Simulation summary

An O vacancy complexed with substitutional Ge on the Si site in alpha-quartz silica (charge +2, atom: O with 1 Si at 1.68 Å and 1 Ge at 1.69 Å, 1.7 Å from the defect) was studied in DFT-r2SCAN, where its ground-state q_Bader(O) equals -1.33 e and its Bader charge difference Δq of O (defective minus pristine crystal) equals 0.30 e.

Within r2SCAN on r2SCAN+rVV10 geometries, an O atom (bonded to C and Si; O-C 1.41 Å, O-Si 1.68 Å) of intact adsorbed Si(OEt)4 on amorphous HfO2 with 6.7 OH per nm² (coverage 0.84 per nm²) (remark: one small patch, and a learned potential made the glass; a bond of the surface opens) is found to have a Bader atomic charge q(O) in the electronic ground state of -1.37 e, an O Bader charge (core-hole state, incl. hole charge) of -0.78 e and an adsorbate's uptake of Bader electrons in response to core ionisation (overstates the charge transfer) of 0.11.